[r2SCAN meta-GGA] Cu9Ag (Pmmm): ε_1 at 633 nm = -11, imaginary dielectric function ε_2(633 nm) = 8.0
[HSE06 hybrid DFT] TlPuSn2Cl8 (P-1): calculated minimum direct band gap = 3.31 eV
[r²SCAN+rVV10] Pb3Sb2Te2S4 (R-3m): density-of-states mass of conduction electrons = 0.14 mₑ, effective conduction band density of states (300 K) = 1.3e+18 per cm³, energy offset of the second conduction band from the first = 0.48 eV, effective mass of a hole (m*_h) = 0.16 mₑ, hole density-of-states effective mass = 0.15 mₑ, 300 K effective density of valence-band states N_V = 1.4e+18 per cm³
[HSE06 hybrid DFT] LaCuSi (P4/nmm): calculated band-gap energy = 0.00 eV
[r2SCAN meta-GGA] Ag9Zn2Sn (P4/mmm): intensity reflection coefficient at 450 nm = 69 %, intensity reflection coefficient at 550 nm = 85 %, intensity reflection coefficient at 633 nm = 88 %, intensity reflection coefficient at 650 nm = 88 %
[r²SCAN+rVV10] Ca2YMgTe4 (P2/m): intensity reflection coefficient at 450 nm = 23 %, intensity reflection coefficient at 550 nm = 18 %, intensity reflection coefficient at 633 nm = 15 %, intensity reflection coefficient at 650 nm = 15 %
[r2SCAN meta-GGA] Ba2PbYCu3O7 (Cm): distance to the convex hull = 0.0 meV/atom, cohesive energy = 5.05 eV per atom, crystal density = 6.95 g/cm3, SOC-corrected formation energy = -1.991 eV per atom
[r2SCAN meta-GGA] ThRhAl (P-62m): density of states at the Fermi level with spin-orbit coupling = 0.54 per eV per atom
[r²SCAN+rVV10] Cs3Ca2US6 (C2/m): distance to the convex hull = 0.0 meV/atom, cohesive energy = 4.53 eV per atom, crystal density = 4.31 g/cm3, SOC-corrected formation energy = -1.936 eV per atom
[r2SCAN meta-GGA] ErNiGe (Pnma): ε_1 at 633 nm = 2.6, imaginary dielectric function ε_2(633 nm) = 16
[r2SCAN meta-GGA] Ca3PdPt6B2 (R-3m): average volume per atom = 16.5 Å^3/atom
[r²SCAN+U] MnVF4 (P21/c): Neel temperature = 31 K, mean-field estimate of the ordering temperature = 45 K, Curie-Weiss temperature θ_CW = -38 K, spin-wave bandwidth = 6.0 meV, fastest spin-wave speed = 1.3 km/s, spin-wave velocity along the slowest direction = 1.0 km/s
[r2SCAN meta-GGA] La2GaSi2 (Immm): ε″ (interband, 3 eV) = 15, ε″ (interband, 5 eV) = 9.2
[r2SCAN meta-GGA] LaAu2AlSn (P4/nmm): formation enthalpy = -0.77 eV per atom
[r²SCAN+rVV10] PdC4N2H6Br2 (P2_1/c): slope of E_g versus pressure = 17.6 meV/GPa, calculated band-gap deformation potential dE_g/d ln V = -0.20 eV, calculated rate of change of the minimum vertical gap with the natural logarithm of volume = -0.24 eV, bulk modulus = 11.5 GPa
[r2SCAN meta-GGA] La3Pt7Ag2 (R-3m): g(E_F) = 0.56 per eV per atom
[r²SCAN+rVV10] Ba2AlAsSe5 (Pnma): distance to the convex hull = 0.0 meV/atom, cohesive energy = 4.23 eV per atom, crystal density = 4.86 g/cm3
[r²SCAN+rVV10] Cs2SnI2Cl4 (I4/mmm): band center ε_5p − E_VBM of occupied I states = -0.88 eV, Cl 3p orbital occupancy per atom = 5.5, band center ε_3p − E_VBM of occupied Cl states = -2.17 eV
[r2SCAN meta-GGA] YZrAs2 (R-3m): ε″ (interband, 3 eV) = 10, ε″ (interband, 5 eV) = 11
[r2SCAN meta-GGA] IrIn8Bi2 (P-1): plasma frequency = 3.75 eV, Fermi-surface rms average of v_F = 6.23 ×10⁵ m/s, product of resistivity and mean free path = 23.5 ×10⁻¹⁶ Ω m², ω_p,min = 3.23 eV, maximum plasma frequency = 4.39 eV, ρλ product along the best axis = 17.5 ×10⁻¹⁶ Ω m²
[r2SCAN meta-GGA] Sr2NF (R3m): main component V_zz of the EFG tensor at N = 0.55 ×10²¹ V/m², EFG asymmetry parameter η at the N site = 0.00, N quadrupolar coupling constant C_Q (absolute value) = 0.272 MHz, N NQR frequency ν_NQR (highest line) = 0.204 MHz, main component V_zz of the EFG tensor at F = -1.03 ×10²¹ V/m², EFG asymmetry parameter η at the F site = 0.00
[r2SCAN meta-GGA] SrNiGa (P4/nmm): Ni–Ga nearest-neighbor distance = 2.42 angstrom, Sr–Ni nearest-neighbor distance = 3.13 angstrom
[r2SCAN meta-GGA] V9Se8 (P1): elastic modulus c24 = -3.2 GPa, elastic modulus c25 = 4.5 GPa, elastic modulus c26 = -0.2 GPa, elastic modulus c34 = 5.4 GPa, elastic modulus c35 = 8.3 GPa, elastic modulus c36 = -1.9 GPa
[r²SCAN+rVV10] RaHgBr4 (I4_1/amd): Hg 5d orbital occupancy per atom = 10, band center ε_5d − E_VBM of occupied Hg states = -5.24 eV, Br 4p orbital occupancy per atom = 5.7, band center ε_4p − E_VBM of occupied Br states = -0.93 eV